Calculations on Li6CoMnN4 (I222) (-0.75% biaxial strain in the (001) plane) with r²SCAN+rVV10 (remark: doubtful) yield a density of states within about 0.4 eV of the Fermi level of 0.394 states/eV per atom.
Calculations on ordered CuIn0.5Al0.5S2 (P-3m1) with LDA+U (remark: without LO-TO splitting) yield a highest zone-center phonon frequency of 466 cm-1.
Calculations on LaPt3B (P6/mmm) (-1.6% biaxial strain in the (0001) plane) with PBEsol yield a density of states within about 0.2 eV of the Fermi level of 0.379 states/eV per atom and a mean in-plane stress, positive in tension of -4.124 GPa.
Calculations on PdIn4 (Ccce) with MS2 yield a density of states within about 0.2 eV of the Fermi level of 0.500 states/eV per atom.
Calculations on Mg2Pb (Fm-3m) (+1% uniaxial strain along [110]) with r²SCAN+D3(BJ) yield an energy relative to the unstrained cell of 0.617 meV/atom and a uniaxial stress, positive in tension of 0.716 GPa.
Calculations on Hf2TaMoSi4 (Pmm2) with r²SCAN (remark: doubtful: it relaxed to a cell whose proportions differ from the given one's by over 8%) yield a formation energy of -0.3 eV/atom.
With CHGNet 0.3.0 (machine-learned potential), we obtain for WNi (P4/mmm) (-0.8% isotropic strain within the (001) plane) a volume of 13 Å³/atom.
Calculations on Hf4Zr2CN5 (Cm) with r²SCAN yield a density of states within about 0.4 eV of the Fermi level of 0.266 states/eV per atom.
With AM05, we obtain for ordered Ga0.5Al0.5As (P3m1) (+1% isotropic strain within the (0001) plane) a volume of 23 Å³/atom.
With HSEsol, we obtain for a two-dimensional (2D) nanosheet of ordered In0.5Ga0.5S0.5Se0.5 (remark: doubtful) an electron affinity of 3.6 eV.
With r²SCAN+D4, we obtain for rhombohedral Sb (R-3m) (+1% isotropic strain within the (0001) plane) (remark: doubtful: the k-mesh, or the interpolation on it, may be too coarse) a density of states within about 0.2 eV of the Fermi level of 0.065 states/eV per atom.
With LDA, we obtain for KTlTeCl6 (I-4m2) a calculated band gap of 2.1 eV.
Calculations on B7N2P3As2 (Imm2) with PBE (remark: doubtful: the gap is so narrow that the bands may be inverted) yield a hole mass (harmonic mean over directions) of 0.307 m_e.
With PBE, we obtain for a two-dimensional (2D) nanosheet of ZnBi2Te4 a hole mass (harmonic mean over directions) of 0.399 m_e.
With PBEsol, we obtain for Sc3AlN4 (Cmmm) (+1% uniaxial strain along [001]) an energy relative to the unstrained cell of 1.284 meV/atom and a uniaxial stress, positive in tension of 3.901 GPa.
Calculations on MnCoNi6 (P4/mmm) with PET-OMat-S (machine-learned potential) (remark: without LO-TO splitting) yield a highest zone-center phonon frequency of 280 cm-1.
With r²SCAN, we obtain for TaN (P6_3/mmc) (-3% isotropic strain within the (0001) plane) a calculated band gap of 0.0 eV. In the lab, unstrained TaN (ε, hexagonal B35) shows a band gap of 0 eV (a metal, no gap).
Calculations on TlBiSe2 (R-3m) with PBE (remark: doubtful: the gap is so narrow that the bands may be inverted) yield a hole mass (harmonic mean over directions) of 0.130 m_e.
Calculations on GdYSb2 (R-3m) with PBEsol+U yield a mean Fermi velocity of 6.898 10⁵ m/s and a largest spin moment on one atom of 7.075 μB.
Calculations on ordered Hf0.5Ti0.5WO4 (P2/m) (-2.4% isotropic strain within the (001) plane) with r²SCAN yield a longest distance from W to its first shell of neighbours of 2.039 Å and a strain normal to the (001) plane of 3.023 %.
Calculations on orthorhombic ZnGeN2 with LDA (remark: doubtful: it includes the strain energy of another functional's geometry) yield an energy relative to the Ima2 structure of -501.6 meV/atom.
Calculations on B4N3P (Cm) (-0.75% isotropic strain within the (001) plane) with PBEsol yield a hole mass (harmonic mean over directions) of 0.330 m_e, an energy relative to the unstrained cell of 1.799 meV/atom and a mean in-plane stress, positive in tension of -5.196 GPa.
Calculations on Si2CGe (Cm) (-2% biaxial strain in the (010) plane) with PBEsol yield a lattice constant a of 12.35 Å, a lattice constant b of 3.522 Å, a lattice constant c of 5.999 Å, a density of 3.962 g/cm³, a mean distance to the nearest neighbour of 2.021 Å and a shortest distance from Ge to its first shell of neighbours of 2.268 Å.
With PBE, we obtain for CuS (P4_2/mmc) (P = 20 GPa) a lowest optical phonon at the zone centre (negative if imaginary) of 100.3 cm⁻¹.